DFT results

Compound & Method & Remark & Energy per atom to add ML 3, referenced to strain-free bulk metal [eV] \\
\hline
pseudomorphic Ru on clean cubic TaN(100) & rev-vdW-DF2 & the same calculation in r2SCAN+rVV10 missed its lab check on wetting; includes a change of the substrate itself; a soft, vacancy-free slab, unlike the real crystal & 0.15 \\